cubic AlRu in #221, under equibiaxial tensile strain in the (100) plane, relaxed along the normal by DFT-r2SCAN (remark: run without spin, though a magnetic state lies lower at the highest stress; past the first instability in r2SCAN) → shortest Ru-Al distance (among the unstrained crystal's neighbours, at the highest stress) 2.79 Å, longest Ru-Al distance (among the unstrained crystal's neighbours, at the highest stress) 2.79 Å